Compound, Symmetry, Theory, Remark, Volume [Å³ per atom]
Nb3Mo2Co, "P4/mmm, No. 123", HISS, -, 15.7
Zr4Si3GeTe2Se2, Fmm2, SG4, doubtful: it relaxed to a cell whose proportions differ from the given one's by over 8%, 19.4